Calculated properties

With harmonic transition-state theory on RPBE//rev-vdW-DF2, we obtain for O2(ads) → 2 O(ads) on the Ir(111) surface with a preadsorbed Me-amd coverage of 2.5 nm⁻² (1.61 nm² cell, Me-amd: N,N'-dimethylacetamidinate) (remark: any barrier to entering the layer is left out) a log10 of the reaction probability per collision from the gas (300 °C, if the layer doesn't block it) of 0.0.
With LC-ωPBE-D3(BJ)/SMD//B3LYP-D4, we obtain for the oxidation of the Si-Si bond in the silicon cluster model Si(SiH3)2F-SiH3 by aqueous H2O2/HF (+3 explicit H2O, [preassociated etchant] = 1 M, stepwise oxidation) (remark: this method missed its lab check) a Gibbs energy of the reactant complex relative to the separated reactants (25 °C) of 21.4 kJ/mol, a Gibbs energy of the first transition state relative to the separated reactants (Si-O forms and H transfer, 25 °C) of 47.3 kJ/mol, a Gibbs energy of the intermediate relative to the separated reactants (adduct, 25 °C) of 48.3 kJ/mol, a Gibbs energy of the second transition state relative to the separated reactants (Si-O forms, Si-Si breaks, O-O breaks and 3 H transfers, 25 °C) of 106.2 kJ/mol and a Gibbs energy of the product complex relative to the separated reactants (25 °C) of -488.8 kJ/mol.
Calculations on a Zn atom (bonded to 4 O; 3.88 Å from the defect) at an O vacancy holding two H (charge 0; as two H on metals; the missing O was bonded to 4 Zn; nearest metals Zn at 1.9 Å, Zn at 1.9 Å, Zn at 2.3 Å, Zn at 2.4 Å and Zn at 3.1 Å) in amorphous In-Zn mixed oxide with a molar In-to-Zn ratio of 1:5 with r2SCAN (remark: such values missed their lab check; a learned potential made the glass) yield a quadrupole coupling C_Q of ⁶⁷Zn of 13.7 MHz and a field-gradient asymmetry η of 0.61.
With PBE0-D3(BJ)//ωB97X-D3(BJ), we obtain for the gas-phase ion-pair formation e⁻ + PdH(hfac) → Pd(hfac)⁺ + H⁻ + e⁻ (hfac: hexafluoroacetylacetonato) (remark: not checked against measurements) a thermochemical threshold energy at 0 K of 10.15 eV.
Calculations on an In atom (neighbours O at 2.07, 2.14, 2.14, 2.20, 2.23 and 2.62 Å; nearest metal Zn at 2.86 Å; 2.53 Å from the defect) at interstitial H (charge +1; as a hydroxyl; nearest metals Zn at 2.4 Å, In at 2.5 Å, Zn at 2.7 Å, In at 2.7 Å and Ga at 3.0 Å) in amorphous multicomponent oxide with In, Ga and Zn cations in a mole ratio of 2:1:3 with r²SCAN ΔSCF (remark: not checked against measurements; a learned potential made the glass; includes a lasting rearrangement of the glass; without the cell's charged background, about 0.2 eV higher per unit of positive charge) yield a core-level In 3d binding-energy shift (relative to its element's mean in the defect-free film) of 0.26 eV.
Calculations on Zn2SnO4 (P4122) with Zr on 6.25% of the Zn sites (1.5×10²¹ cm⁻³) (periodic array of neutral dopants, site beside 6 O, at the undoped r2SCAN lattice, site symmetry 2, no spin-orbit coupling) with LAK on r²SCAN geometries (remark: not checked against measurements; another form is close in energy, and other methods may prefer it) yield a dopant scattering potential for electrons (rms matrix element times cell volume, between states 0.81 Å⁻¹ apart and 1.69 eV from the band edge) of 26 eV Å³.
Calculations on an O atom (of a hydroxyl; neighbours Ga at 1.87 Å (which has 4 O), Zn at 2.04 Å (4 O); H at 0.967 Å; 0.97 Å from the defect) at an O vacancy holding two H (charge +2; as one H on metal and a hydroxyl; the missing O was bonded to 2 Ga and 1 Zn; nearest metals Zn at 1.7 Å, Ga at 1.8 Å, Ga at 3.0 Å, Ga at 3.1 Å and Ga at 3.6 Å) in amorphous Ga-Zn oxide (Ga:Zn = 1:1) with HSE06 on r²SCAN geometries (remark: such values missed their lab check; a learned potential made the glass; includes a lasting rearrangement of the glass; the sign means little, as η is near 1) yield a quadrupole coupling C_Q of ¹⁷O of 7.19 MHz and a field-gradient asymmetry η of 0.86.
Calculations on a N-on-O substitution paired with a Cu-on-Zn substitution (N_O–Cu_Zn) in wurtzite ZnO (global-minimum configuration found for each charge state) with DD-r²SCAN (remark: not checked against measurements) yield a relaxation volume (charge 0) of 0.7 Å³, a slope of the formation energy with tensile biaxial strain in the (001) plane (charge 0) of -8 meV/%, a slope of the formation energy with tensile strain under uniaxial stress along [100] (charge 0, minimum over orientations) of -29 meV/% and a slope of the formation energy with tensile strain under uniaxial stress along [100] (charge 0, maximum over orientations) of 11 meV/%.
With HSE06, we obtain for a Zr-on-Ga substitution paired with a Be-on-Ga substitution (Zr_Ga–Be_Ga) in monoclinic Ga2O3 (charge +1, spin 1/2, on the Ga site with 4 O at a mean 1.84 Å and the Ga site with 6 O at a mean 2.00 Å, about C1 symmetry, nucleus: O with 1 Be at 1.61 Å and 2 Ga at 1.83 to 1.95 Å, 2.67 Å from the atom with the most spin) a principal ¹⁷O hyperfine value (smallest in size) of 1.16 MHz, a principal ¹⁷O hyperfine value (middle in size) of 1.35 MHz, a principal ¹⁷O hyperfine value (largest in size) of -10.5 MHz and a core-polarization part of the isotropic ¹⁷O hyperfine coupling of 3.03 MHz.
With r2SCAN, we obtain for a Ni-on-Mg substitution (Ni_Mg) in MgO (space group Fm-3m) (global-minimum configuration found for each charge state) (remark: not checked against measurements) a relaxation volume (charge -1, Fermi level at the valence band top) of 3.8 Å³ and a relaxation volume (charge -1, Fermi level at the conduction band bottom) of -6.0 Å³.
With rev-vdW-DF2, we obtain for the band of the umbrella of CH3 bonded to O (one mode per cell) at the reacting site after the step O-H* + SiMe3(OMe) → O-SiMe2(OMe)* + CH4 on OH-terminated α-cristobalite SiO2(101) with 4.9 single Si-OH groups per nm² (A_cell = 1.6 nm²) (remark: not checked against measurements; the product may have lower forms) an infrared intensity (per cell, field normal to the surface) of 0.2 km/mol.
With binary-encounter-Bethe (BEB) theory on G0W0 levels//ωB97X-D3(BJ), we obtain for gaseous Mo(vtms)(CO)5 (name: pentacarbonyl(vinyltrimethylsilane)molybdenum) (remark: not checked against measurements) a total electron-impact ionization cross section at 50 eV of 36.8 Å², a total electron-impact ionization cross section at 70 eV of 39.4 Å², a total electron-impact ionization cross section at 100 eV of 38.7 Å², a total electron-impact ionization cross section at 200 eV of 31.4 Å², a total electron-impact ionization cross section at 500 eV of 18.7 Å² and a total electron-impact ionization cross section at 1000 eV of 11.4 Å².
With r2SCAN, we obtain for a H interstitial paired with a Ti-on-Hf substitution (H_i–Ti_Hf) in HfO2 (space group Pca2_1) (charge -2, C1 symmetry, local vibrational mode: the highest of 3) a share of the mode's kinetic energy (on the defect's H) of 0.98.
Calculations on an Ar interstitial (Ar_i) in B-Nb2O5 (under the most favourable growth conditions for the dopant, Δμ_Ar = 0 eV relative to the elemental phase) with r²SCAN with HSE06 band edges (remark: a lower state may be missing; not checked against measurements) yield a formation energy with Fermi level at valence band top (charge +4) of -1.42 eV, a formation energy with Fermi level at valence band top (charge +1) of 3.29 eV, a formation energy with Fermi level at valence band top (charge 0) of 4.77 eV and a formation energy with Fermi level in mid gap of 4.77 eV.
With r²SCAN molecular dynamics, we obtain for one impact of a neutral 25 eV Kr atom on Cl-modified Si(100) (10.2 Cl nm⁻² added to the bare p(2×2) buckled-dimer reconstruction) (normal incidence, b = 1.55 Å and 1.81 Å to Cl atoms at 0.7 Å and 1.9 Å below the top respectively, Ts = 0 K, depth counted from the highest atom of the host, positive below) (remark: one trajectory, not a mean) a gain in potential energy (at 1.3 fs) of -0.03 eV, a gain in potential energy (at 9.8 fs) of 0.04 eV, a gain in potential energy (at 18.4 fs) of 0.57 eV, a gain in potential energy (at 27.2 fs) of 2.63 eV, a gain in potential energy (at 34.7 fs) of 4.69 eV and a gain in potential energy (at 36.7 fs) of 4.87 eV.
Calculations on a C atom (bonded to H and 2 C, and to Ru of the surface; one of 4 alike) of intact adsorbed aniline on bare, unpassivated (110) RuAl (at a coverage of 1.00/nm²) with r²SCAN ΔSCF on r²SCAN+rVV10 geometries (remark: not checked against measurements) yield a core-level C 1s binding-energy shift (relative to C bonded to H and 2 C in gaseous aniline, a mean over 4 such atoms, after adding the adsorbate-free surface's work function) of -0.94 eV, an initial-state part of the C 1s shift (relative to C bonded to H and 2 C in gaseous aniline, a mean over 4 such atoms, after adding the adsorbate-free surface's work function) of 1.79 eV and a final-state (screening) part of the C 1s shift (relative to C bonded to H and 2 C in gaseous aniline, a mean over 4 such atoms, after adding the adsorbate-free surface's work function) of -2.73 eV.
Calculations on an F atom (bonded to N; one of 3 alike) of intact adsorbed NF3 on bare (110)-oriented tungsten surface (at a coverage of 0.88/nm²) with r²SCAN on r²SCAN+rVV10 geometries (remark: at best metastable, as a reacted form is lower) yield a Bader charge of F (ground state) of -0.30 e, a Bader charge of F (with the core hole, counting its charge) of 0.11 e, an adsorbate's gain of Bader electrons with the core hole (which overstates the charge transfer) of 0.85 and a range of the initial-state F 1s shifts over the like atoms (highest less lowest) of 0.08 eV.
Calculations on a Ga atom (bonded to 4 O; 3.86 Å from the defect) at an O vacancy holding one H (charge +1; as H on metal; the missing O was bonded to 3 In; nearest metals In at 2.1 Å, In at 2.2 Å, In at 2.9 Å, In at 3.7 Å and In at 3.7 Å) in amorphous multicomponent oxide with In, Ga and Zn cations in a mole ratio of 4:1:1 with r2SCAN (remark: such values missed their lab check; a learned potential made the glass) yield a quadrupole coupling C_Q of ⁷¹Ga of 21.9 MHz and a field-gradient asymmetry η of 0.56.
Calculations on gaseous HfH(MeCp)2(CH3) with ωB97X-D3(BJ) yield a dipole moment of 2.00 D.
With r2SCAN, we obtain for N on Se's site in 2H-WSe2 (space group P63/mmc) (2H polytype, at the measured lattice, charge -1, C3v symmetry, atom: the defect's N, with 3 W as neighbours) a single-atom (Einstein) wavenumber (stiffest axis, with all other atoms held) of 569 cm-1, a single-atom (Einstein) wavenumber (middle axis, with all other atoms held) of 565 cm-1 and a single-atom (Einstein) wavenumber (softest axis, with all other atoms held) of 560 cm-1.
With binary-encounter-Bethe (BEB) theory on G0W0 levels//ωB97X-D3(BJ), we obtain for gaseous SiF2(NH2) (name: amidodifluorosilicon) (remark: not checked against measurements) an electron-impact ionization rate coefficient (Maxwellian electrons, kT = 2 eV) of 1.4e-16 m³/s, an electron-impact ionization rate coefficient (Maxwellian electrons, kT = 3 eV) of 1.1e-15 m³/s, an electron-impact ionization rate coefficient (Maxwellian electrons, kT = 5 eV) of 7.4e-15 m³/s and an electron-impact ionization rate coefficient (Maxwellian electrons, kT = 10 eV) of 4.3e-14 m³/s.
Calculations on Sr4Ti3O10:Pb (Ruddlesden-Popper structure, 4 Pb in place of Sr per 2 f.u.) (lowest in energy of the arrangements tried, cell shape and volume relaxed, space group P1) with r²SCAN+rVV10 (remark: not checked against measurements; its symmetry isn't settled) yield a mean bond length of Pb of 2.480 Å, a shortest bond of Pb of 2.381 Å, an effective coordination number of Pb of 5, a largest displacement of Pb from its ideal site of 0.17 Å, a mean bond length of Sr of 2.754 Å and a shortest bond of Sr of 2.658 Å.
With r2SCAN, we obtain for AlN (space group F-43m) (in tension along [100], other stresses relaxed) (remark: past the first instability in r2SCAN) a transverse strain (along [010], at 52.5% tensile strain) of -3.2 %.
Calculations on the etch step *InF4 + HCl(g) → *InF4-Cl + H (on 1 F) (HCl splitting its H-Cl bond) on fluorinated bixbyite In2O3(111), with 10.1 F per nm² (1.78 nm² cell) with r²SCAN+rVV10 (remark: the surface has many forms, and lower ones may exist) yield a zero-point correction to the activation barrier (from the adsorbed state) of -0.01 eV, a zero-point correction to the transition-state energy (relative to the separated reactants) of 0.03 eV and a zero-point correction to the adsorption energy before reaction of 0.04 eV.
With HSE06 on r²SCAN geometries, we obtain for an O atom (bonded to 3 Ga at 1.86 to 1.92 Å) in amorphous Ga-Zn mixed oxide with a molar Ga-to-Zn ratio of 2:1 (defect-free, melt-quenched sample 8) (remark: such values missed their lab check; a learned potential made the glass) a quadrupole coupling C_Q of ¹⁷O of 6.46 MHz.
Calculations on a N-on-B antisite paired with a B-on-N antisite (N_B–B_N) in h-BN (space group P6_3/mmc) (at the measured lattice, charge -1, spin 1/2, about C1 symmetry, nucleus: B with 3 N at 1.41 to 1.43 Å, 2.37 Å from the atom with the most spin) with DD-PBE0 on HSE06 geometries (remark: this charge is never the stable one) yield an isotropic ¹¹B hyperfine coupling a of 2.75 MHz, an axial ¹¹B hyperfine coupling b (A∥ = a + 2b) of 2.07 MHz, a quadrupole coupling eQVzz/h of ¹¹B of 3.71 MHz and a net spin on the atom (in its Voronoi cell) of 0.034 electrons.
With rev-vdW-DF2//r²SCAN+rVV10, we obtain for the ligand transfer F* + SiCl4 → Cl* + SiFCl3, which hands Cl to a top Ga atom (originally bonded to 5 F; already with 1 Cl in place of as many F) on GaF3(01-12) at its fivefold site (A = 2.01 nm² per surface cell) (remark: not checked against measurements; other bonds change too) a reaction energy (from the separated reactants to the adsorbed products, before desorption) of -0.93 eV.
With r2SCAN, we obtain for a Ga-on-Hf substitution paired with a C-on-O substitution (Ga_Hf–C_O) in ZrHfO4 (space group Pc) (polar orthorhombic phase, alternating Hf and Zr (001) planes, +1 charge state, 4-fold coordinated O site, C1 symmetry) a mean distance from C to 2 O neighbours (for the defect's C) of 1.476 Å and a net spin moment of 0 μB.
Calculations on the gas-phase silylation ReCl5 + SiH4 → Re(SiH3)Cl4 + HCl with transition-state theory with Eckart tunneling on PBE0-D3(BJ)//ωB97X-D3(BJ) (remark: not checked against measurements; strong spin-orbit coupling is left out) yield a log10 of the rate constant in cm³ molecule⁻¹ s⁻¹ (100 °C, high-pressure limit) of -24.3, a log10 of the rate constant in cm³ molecule⁻¹ s⁻¹ (200 °C, high-pressure limit) of -21.8, a log10 of the rate constant in cm³ molecule⁻¹ s⁻¹ (300 °C, high-pressure limit) of -20.1 and a log10 of the rate constant in cm³ molecule⁻¹ s⁻¹ (400 °C, high-pressure limit) of -18.9.
With r²SCAN with HSE06 band edges, we obtain for an Au interstitial (Au_i) in C40 MoSi2 (under the most favourable growth conditions for the dopant, Δμ_Au = 0 eV relative to the elemental phase) (remark: an unsure finite-size correction; a lower state may be missing; not checked against measurements) a formation energy with Fermi level at valence band top (charge +1) of 6.27 eV, a formation energy with Fermi level at valence band top (charge -1) of 7.19 eV and a formation energy with Fermi level in mid gap of 6.54 eV.
Calculations on a Ga atom (bonded to 4 O; 3.36 Å from the defect) at interstitial H (charge -1; as H on metal; nearest metals Ga at 1.5 Å, In at 2.3 Å, Ga at 3.4 Å, Ga at 3.7 Å and Zn at 3.8 Å) in amorphous In-Ga-Zn oxide (In:Ga:Zn = 3:2:1) with HSE06 on r²SCAN geometries (remark: such values missed their lab check; a learned potential made the glass; usually not the lowest form at this charge; includes a lasting rearrangement of the glass; the sign means little, as η is near 1) yield a quadrupole coupling C_Q of ⁷¹Ga of 23.3 MHz.
Calculations on a Si-on-Ga substitution paired with a Mn-on-Ga substitution (Si_Ga–Mn_Ga) in wurtzite GaN (space group P6_3mc) (charge +1, spin 2, about Cs symmetry, nucleus: Ga with 4 N at 1.93 to 1.95 Å, 3.23 Å from the atom with the most spin, mean of 2 alike) with r²SCAN on HSE06 geometries (remark: the isotropic part lacks core polarization; in a test radical the isotropic part was over 25% off the all-electron value) yield an isotropic ⁶⁹Ga hyperfine coupling a of 17.3 MHz and an axial ⁶⁹Ga hyperfine coupling b (A∥ = a + 2b) of 1.11 MHz.